r2SCAN+rVV10 predicts that nitronium nitrate (N2O5) in P63/mmc (no spin) has a calculated density of 2.27 g/cm³ and an E$_{coh}$ per atom of 3.58 eV/atom. In experiments on N2O5 (solid, P63/mmc), the density is 2 g/cm³ (298 K).

DFT (PBEsol) gives PrH3 in C2/m an incompressibility of 86 GPa.

r2SCAN meta-GGA gives triclinic Sc$_2$MoN in P$\bar{1}$, no. 2 a magnetic moment per atom of 0.00 μB per atom.

r2SCAN+rVV10 gives orthorhombic Mn$_3$AlAs$_3$ in Cmcm, no. 63 a ΔH$_f$ of -0.12 eV/atom.

r2SCAN meta-GGA gives tetragonal WMo$_4$Fe in P4/mmm, no. 123 a ΔH$_f$ of 0.09 eV/atom.

HSE06 hybrid DFT gives calciborite (CaB$_2$O$_4$) in Pccn, no. 56 a computed band gap of 7.91 eV.

r2SCAN meta-GGA predicts that trigonal CrRuAl$_3$ in P3m1, no. 156 has a largest site-resolved magnetic moment of 3.20 μ_B, a net magnetization of 0.00 T, an abs((N_↑ − N_↓)/(N_↑ + N_↓)) at E$_F$ of 0.00 % and an energy advantage of parallel spin alignment over the best alternative arrangement of -70 meV per magnetic atom.

r2SCAN+U predicts that a (1 0 0)-oriented tetragonal Cs$_3$MnCl$_5$ surface in I4/mcm, no. 140 has a valence band maximum below the vacuum level of 5.85 eV.

r2SCAN meta-GGA predicts that TiGe2N4 in Imma (remark: the crystal is unstable) has an energy released on O$_2$ uptake of 7.13 eV per molecule.

r2SCAN+rVV10 predicts that monoclinic InAlSnO$_4$ in C2/m, no. 12 has a volume per atom of 14.0 Å³/atom.

r2SCAN meta-GGA predicts that monoclinic NaPbNdIrO$_6$ in P2$_1$, no. 4 has a shear modulus G of 43 GPa and a modulus of elasticity of 113 GPa.

r2SCAN meta-GGA predicts that monoclinic Ta$_3$Fe$_2$Si in C2, no. 5 (remark: the magnetic order is undecided) has a largest site-resolved magnetic moment of 2.26 μ_B, a net magnetization of 0.18 T, an abs((N_↑ − N_↓)/(N_↑ + N_↓)) at E$_F$ of 1 % and an energy advantage of parallel spin alignment over the best alternative arrangement of -5 meV per magnetic atom.